First-principles data

DFT (PBE) run on ordered Cd0.2Zn0.8S0.2Se0.8 (space group R3m), -1.5% uniaxial strain along [0001] finished: average volume per atom = 23.9 Å3/atom